Simulation summary

r²SCAN gives HfTaTi2N4 (Pmm2) a ρ of 10.28 g cm⁻³, an average distance from each atom to its closest neighbor of 2.160 Å, a lattice parameter a of 2.999 Å, a b-axis lattice constant of 5.291 Å, a c of 5.204 Å and an average Ta-site bond length (6 nearest neighbors) of 2.187 Å. SOGGA gives ordered Hg0.2Cd0.8S0.2Se0.8 (R3m, #160) a volume of 27.4 Å^3/atom. HSE06 predicts that ordered Hf0.5Zr0.5GeO4 (Cm, #8) has a calculated bandgap of 5.53 eV. HSE06 predicts that ordered Sn0.25Ge0.75 (R-3m, #166) (uniaxially strained by +1% along [11-20]) has a volume of 26.0 Å^3/atom. PET-OMat-S (machine-learned potential) predicts that PbSnSTe (P2/m, #10) has an incompressibility of 47 GPa. r2SCAN+D3(BJ) predicts that Sc3AsS2Se4 (Cm, #8) (uniaxially strained by +0.75% along [010]) has a longest As bond length in the first coordination shell of 2.526 Å and an average transverse strain of -0.175 %. MS1 gives IrRhAl2 (Fm-3m) a volume of 13.3 Å^3/atom. rVV10 gives Sc3VO4Br4 (Fmm2) (at 3 GPa) a maximum local spin moment of 1.575 μB. PBEsol predicts that Ti2Mo2C3 (C2/m, #12) (remark: without LO-TO splitting) has a highest-frequency Γ mode without LO–TO splitting of 732 cm⁻¹. evGW0@r2SCAN gives InAu2AsSe4 (P1, #1) a calculated bandgap of 1.17 eV. HSE06 gives Zr2CO (R-3m) (at 2 GPa) a volume of 12.4 Å^3/atom. HSE06 predicts that ordered Mg0.5Hg0.5Te0.5Se0.5 (Pmm2, #25) has a ρ of 5.766 g cm⁻³, an average distance from each atom to its closest neighbor of 2.675 Å, a mean Te–neighbor distance (4 nearest neighbors) of 2.792 Å and a mean Se–neighbor distance (4 nearest neighbors) of 2.659 Å. HSE06 gives Cs2AgRhCl6 (P-3m1, #164) a calculated direct gap Eg,dir of 2.594 eV. r²SCAN gives MoRh2 (Cmcm) a formation energy per atom of -0.25 eV per atom. PET-OMAD-S (machine-learned potential) gives ordered Mg0.5Hg0.5SnP2 (I-4, #82) an incompressibility of 61 GPa. PBEsol gives KAgSnCl6 (P312, #149) an incompressibility of 15 GPa. HSE06 predicts that GdSnC (P4/nmm) (on the lattice of GdSnO) has a lowest ω_opt(Γ) (< 0 if imaginary) of 52.36 cm⁻¹. HSE06 gives Lu5C (R-3m, #166) a formation energy per atom of -0.19 eV per atom. PBEsol gives Lu6Pb3O2 (I4/mmm, #139) a N(E) within ~0.4 eV of EF of 0.476 states/eV per atom. r²SCAN predicts that Li2SrTiO4 (I-42m, #121) has a calculated direct gap Eg,dir of 5.273 eV. PBEsol predicts that TaPd5 (Cmmm, #65) (under biaxial strain of +1.6% in the (010) plane) has a calculated bandgap of 0.00 eV. B1WC predicts that CdIn2SnO6 (R-3, #148) has a calculated direct gap Eg,dir of 2.245 eV. GAM gives Al4N3P (Cm) (+2.25% shear strain between [010] and [100]) a strain energy per atom of 1.815 meV per atom and a shear component of the stress tensor of 2.022 GPa. r2SCAN+D3(BJ) gives TiPt2S2Se4 (P3m1, #156) (under biaxial strain of -1.5% in the (0001) plane) a lattice parameter a of 3.565 Å, a c of 16.83 Å, a ρ of 7.332 g cm⁻³, an average distance from each atom to its closest neighbor of 2.462 Å, a shortest Ti nearest-neighbour distance of 2.432 Å and a longest Ti bond length in the first coordination shell of 2.577 Å. HSE06 gives Sc2Ni5RhB4 (Cmmm) a calculated bandgap of 0.00 eV. r²SCAN predicts that C40 WSi2 (uniaxially strained by -1% along [1-100]) has a strain energy per atom of 1.782 meV per atom and an axial stress under uniaxial loading (tensile positive) of -4.339 GPa. rVV10 predicts that 1T-TaSe2 (P-3m1, #164) (remark: without LO-TO splitting) has a highest-frequency Γ mode without LO–TO splitting of 250 cm⁻¹. r²SCAN gives Ga2STe2 (Imm2, #44) (4 GPa) a longest Te bond length in the first coordination shell of 2.625 Å and a relative volume change of -10.85 %. PBEsol predicts that Cs2ZnPbCl6 (Fm-3m, #225) has a hole effective mass (harmonic mean over directions) of 0.615 m_e, a Hill-averaged shear modulus GH of 12.94 GPa, a Young's modulus (Voigt–Reuss–Hill average) of 34.32 GPa, an elastic tensor component C11 of 56.92 GPa and an elastic tensor component C12 of 20.83 GPa. r2SCAN+D3(BJ) predicts that tetragonal BaO2 (I4/mmm, #139) has a calculated bandgap of 2.62 eV. r2SCAN+rVV10 predicts that HfNbPtS6 (P3m1, #156) has a lowest ω_opt(Γ) (< 0 if imaginary) of 23.06 cm⁻¹. OFR2 gives AuZn2Ge (P63/mmc) a formation energy per atom of 0.14 eV per atom.